Computed values

monoclinic Hf2NbMn3 in P21/m; DFT-r2SCAN; E_f 0.02 eV/atom
orthorhombic CuInTeS (102) surface in I212121; r²SCAN+rVV10; γ_surf 0.51 J/m2
orthorhombic Hf3Co2Si3 in Cmcm; r²SCAN, from the optical spectrum; intraband plasma frequency 2.84 eV
orthorhombic Sc4GeTe3 in Cmmm; DFT-PBEsol; crystallographic density D_x 5.61 g/cm^3; energy above the convex hull of competing phases 13 meV per atom; DOS(E_F) 0.47 per eV per atom
cubic PtSbTe in P213; DFT-r2SCAN; cell volume per atom 24.0 Å^3/atom
hexagonal CrI3 (chromium triiodide) in P63/mcm; r²SCAN+U+rVV10; bulk modulus B 13 GPa
tetragonal Pd5GaP in P4/mmm; DFT-r2SCAN; cell volume per atom 14.8 Å^3/atom
tetragonal Fe6CoSi in P4/mmm; DFT-r2SCAN; intermediate principal plasma energy normalized to the largest 0.89; solar absorptivity of a planar surface 37 %; T_vis (daylight, 10 nm thick film) 21 %; plasmonic figure of merit −ε′/ε″ at 633 nm 0.08; spectral reflectance at 633 nm 56 %; reflectance contrast between polarisations at 633 nm 4 points
cubic ZnAl5O8 in F-43m, wavelength: 633, thickness: 10; PBEsol, from the optical spectrum; intraband plasma frequency 3.01 eV
monoclinic Li4V7O12 in C2/m; r²SCAN+U; largest atom-resolved magnetic moment 2.08 μB; magnetization 0.00 T; min(E_non-FM) − E_FM -90 meV per magnetic atom
Ga3PO7 in R3m, temperature: 300; Boltzmann equation in PET-MAD, on a structure that the potential relaxed and DFT didn't; average lattice thermal conductivity at room temperature from the Boltzmann transport equation with a machine-learned potential 5.11 W/(m·K); maximum directional lattice thermal conductivity κ_lat at room temperature (BTE with MLIP force constants) 5.35 W/(m·K); LTC in the most thermally resistive direction at room temperature from the phonon Boltzmann equation with MLIP force constants 4.99 W/(m·K); κ_L anisotropy (max/min) at room temperature from the phonon BTE with an ML potential 1.07; average isotopically pure lattice thermal conductivity at room temperature (BTE, machine-learning potential) 5.12 W/(m·K); average phonon linewidth-to-frequency ratio at room temperature from the Boltzmann transport equation with a machine-learned interatomic potential 2.50 %
triclinic CuWO4 in P-1; r²SCAN+U (remark: without scattering by spins); a-axis lattice thermal conductivity κ_lat at room temperature (r2SCAN+U, phonon BTE) 5.48 W/(m·K); b-axis lattice thermal conductivity κ_l at room temperature from Boltzmann transport theory at the r²SCAN+U level 8.47 W/(m·K); r²SCAN+U Boltzmann transport lattice thermal conductivity κ_lat along [001] at room temperature 4.71 W/(m·K); lattice thermal conductivity along the most conductive direction at room temperature (BTE, r2SCAN+U) 9.35 W/(m·K); r2SCAN+U BTE mean phonon thermal conductivity at room temperature neglecting phonon-isotope scattering 6.47 W/(m·K)
tetragonal NaGa4 in I4/mmm; DFT-r2SCAN; E_f -0.18 eV/atom
zircon-type scandium phosphate in I41/amd, temperature: 300, grain: 20; DFT-PBEsol; phonon contribution to the thermal conductivity along c at room temperature (Peierls–Boltzmann equation, GGA-PBEsol) 21.15 W/(m·K)
cubic ordered In0.875Al0.125As in F-43m; r²SCAN+rVV10; max. principal κ_L (300 K, BTE, r2SCAN) 15.68 W/(m·K)
tetragonal Ti3Cu2 in I4/mmm; DFT-r2SCAN; cell volume per atom 14.7 Å^3/atom